Computed values

With r2SCAN+rVV10, we obtain for P4O7S [P-1] an energy separation ΔE to the next valence band of 0.00 eV.

With r2SCAN+rVV10, we obtain for silver bismuth chloride (Ag2BiCl5) [C2/c] an energy separation ΔE to the next valence band of 0.03 eV.

With DFT (r2SCAN), we obtain for lanthanum gold oxide (LaAuO3) [P21/m] an energy separation ΔE to the next valence band of 0.26 eV.

With r2SCAN+rVV10, we obtain for RbBr2F [P4/mmm] an energy separation ΔE to the next valence band of 0.29 eV.

With r2SCAN+rVV10, we obtain for rubidium potassium protactinium selenide (Rb2KPaSe4) [P2/m] an energy separation ΔE to the next valence band of 0.25 eV.

With DFT (r2SCAN), we obtain for TiCs2Po3O12 [R-3m] an energy separation ΔE to the next valence band of 0.08 eV.

Calculations on francium lithium neodymium oxide (FrLiNd2O4) [Cmcm] with DFT (r2SCAN) yield an energy separation ΔE to the next valence band of 0.00 eV.

Calculations on K3Rh(C2O4)2Cl2·4H2O [C2/m] with DFT (r2SCAN) yield an energy separation ΔE to the next valence band of 0.01 eV.

With DFT (r2SCAN), we obtain for AuIrS2 [R-3m] an energy separation ΔE to the next valence band of 0.19 eV.

With r2SCAN+rVV10, we obtain for C20H24N2O6S2 [P-1] an energy separation ΔE to the next valence band of 0.12 eV.

With r2SCAN+rVV10, we obtain for C12H10N2S2Sn [P-1] an energy separation ΔE to the next valence band of 0.08 eV.

With DFT (r2SCAN), we obtain for Ca2ZnAsP [P21/m] an energy separation ΔE to the next valence band of 0.01 eV.

With r2SCAN+rVV10, we obtain for TlGeCl2F [P21/m] an energy separation ΔE to the next valence band of 0.16 eV.

Calculations on potassium calcium magnesium fluoride (K3CaMg2F9) [P-3m1] with DFT (r2SCAN) yield an energy separation ΔE to the next valence band of 0.00 eV.

With r2SCAN+rVV10, we obtain for C10H12BrNO3S [P21] an energy separation ΔE to the next valence band of 0.03 eV.

With r2SCAN+rVV10, we obtain for C17H14BFN2O2 [P21] an energy separation ΔE to the next valence band of 0.23 eV.